Simulation summary

r²SCAN+rVV10 predicts that La7RuCl12 (space group R-3) has an EFG Vzz (Ru) of -3.18 ×10²¹ V/m², a ruthenium electric field gradient (EFG) asymmetry parameter of 0.00, a magnitude of the Ru quadrupole coupling constant of 35.4 MHz and a maximum ruthenium nuclear quadrupole resonance (NQR) frequency of 10.6 MHz. r2SCAN gives Sc₂PdGa (space group P4/mmm) a Sc 3d partial density of states at the Fermi level per eV per Sc atom of 0.55, a Pd 4d partial density of states at the Fermi level per eV per Pd atom of 0.19, a Ga 4s partial density of states at the Fermi level per eV per Ga atom of 0.035 and a Ga 4p partial density of states at the Fermi level per eV per Ga atom of 0.28.